DFT results

With r2SCAN+rVV10, we obtain for a free-standing (111) film of 5 cation layers cut from polar orthorhombic (Pca21) Hf0.5Zr0.5O2 (polar axis c, Hf and Zr in alternate planes, with 1 × (OH⁻ added on the positive face and H⁺ added on the negative face) per 45 Å² cell) (remark: not checked against measurements) a relative polar displacement (film center/bulk, along P_bulk) of 104 %, an in-plane polar displacement of cations relative to anions at the film centre (magnitude) of 0.241 Å and a polar displacement of cations relative to anions at the film center, toward the positive surface of 0.177 Å.